LDA against the same mixture relaxed again gives orthorhombic Ag4Cd3Sn (space group Pmma, #51) (compare: mixture) a ΔE_LDA vs. competing-phase mixture of 35 meV/atom.